First-principles data

YPt5Al2 (100) in I4/mmm, 6.1 Å thick layer by PBEsol → surface energy 1.9 J/m2
Sc3CuAl2 in P4/mmm, (101) surface, 6.1 Å film by HISS (remark: doubtful: it includes the strain energy of another functional's geometry) → surface energy 1.6 J/m2
NbPd2Al3 in P4/mmm, (101) surface, 5.6 Å film by PBEsol → surface energy 1.9 J/m2
Pb2SSe (110) in I41/amd, 4.2 Å thick layer by HISS+SOC (remark: doubtful: it includes the strain energy of another functional's geometry) → surface energy 0.1 J/m2
Rb2NaIrBr6 (10-10) in P-3m1, 12.7 Å thick layer by r²SCAN → surface energy 0.1 J/m2
KNaPH (11-20) in P3m1, 7.4 Å thick layer by PBEsol → surface energy 0.4 J/m2
Ba2NF (10-10) in R-3m, 5.7 Å thick layer by r2SCAN+D3(BJ) → surface energy 0.7 J/m2
CaMgCu in P-62m, (10-10) surface, 6.5 Å film by HSE06 (remark: doubtful: it includes the strain energy of another functional's geometry) → surface energy 0.8 J/m2
NiB (110) in I41/amd, 6.2 Å thick layer by MACE-MPA-0 (machine-learned potential) → surface energy 1.9 J/m2
Hf2Co2In (100) in P4/mbm, 7.1 Å thick layer by PBEsol → surface energy 2.0 J/m2
Cu2CdGeS4 in I-42m, (100) surface, 5.5 Å film by r²SCAN → surface energy 0.8 J/m2
Na3NbSe4 (001) in I-43m, 14.7 Å thick layer by r²SCAN → surface energy 0.2 J/m2
TiNi8 in I4/mmm, (101) surface, 12.7 Å film by SevenNet-0 (machine-learned potential) → surface energy 2.1 J/m2
HfZrGe2 (010) in Pmc21, 10.7 Å thick layer by HSE06 (remark: doubtful: it includes the strain energy of another functional's geometry) → surface energy 2.3 J/m2
Tl3ClBr2 (001) in Immm, 13.7 Å thick layer by PBEsol → surface energy 0.2 J/m2
corundum-type In2O3 (11-20), 8.3 Å thick layer by r2SCAN+rVV10 → surface energy 1.7 J/m2